Simulation summary

[rev-vdW-DF2] CH2C* on Mo(110) (remark: some starts fell apart, so it may be short-lived): net charge of the adsorbed species by Bader analysis = -1.09 e, Δφ on adsorption at 1.12 nm² per adsorbate = -0.13 eV, highest harmonic vibrational frequency of the adsorbate = 2984 1/cm
[LC-ωPBE-D3(BJ)/SMD//B3LYP-D4] HF2⁻-induced splitting of GeCl2(OH)-OGeH3 (GeO2 model cluster) at its Ge–O bond under aqueous conditions, 3 further explicit waters, etchant at 1 mol/L, associative path (remark: this method missed its lab check): Gibbs free energy of the reactant complex relative to the separated reactants at 25 °C = 21.8 kJ mol⁻¹, ΔG of TS1 for Ge-F bond formation at 25 °C with respect to the separate reactants = 41.2 kJ mol⁻¹, G(first intermediate, adduct) − G(separated reactants) at 25 °C = 5.7 kJ mol⁻¹, Gibbs free energy change from the free reactants to the second transition state (formation of the Ge–F bond and 3 hydrogen transfers) at 25 °C = 37.3 kJ mol⁻¹, Gibbs free energy of the second intermediate (adduct) relative to the separated reactants at 25 °C = -0.2 kJ mol⁻¹, ΔG(TS3, Ge–O cleavage) vs. separated reactants at 25 °C = 26.5 kJ mol⁻¹